DFT results

Q: What does r2SCAN+rVV10 give for a B atom (bonded to 3 Cl, and to O of the surface) of intact adsorbed BCl3 on amorphous Si2N2O (NH2: 1.7 nm⁻², OH: 3.4 nm⁻², NH: 3.4 nm⁻²) (coverage 0.85 per nm²) (remark: one small patch, and a learned potential made the glass; the surface is metastable, as it has a lower form; a bond of the surface opens)?
A: The shortest bond length B-Cl is 1.85 Å, the longest bond length B-Cl is 1.95 Å, the bond length B-O (to the surface) is 1.40 Å and the height above the adsorbate-free surface's top heavy atom is 0.3 Å.